DFT results

(11-20) intermetallic NiAgCu2 surface (R-3m, no. 166), 5.2 Å thick film by DFT-LDA => net moment 0.08 μB per atom